First-principles data

We ran r2SCAN+rVV10 on the (111) facet of In4SbAs3 (P-43m, No. 215) (top layer a half layer of In, then In and, on the other side, top layer a half layer of In, then SbAs3) and found that its average surface energy of the two slab faces is 0.84 J/m2 and its isotropic part of the mean tensile surface stress is 0.9 N/m.

We ran r2SCAN meta-GGA on the (100) surface of Cu3Nb(PO4)4 (Pm) (ending in O over 2 O, O and P and, on the other side, ending in 2 O over O and Cu) and found that its average surface energy of the two slab faces is 0.36 J/m2 and its isotropic part of the mean tensile surface stress is 0.3 N/m.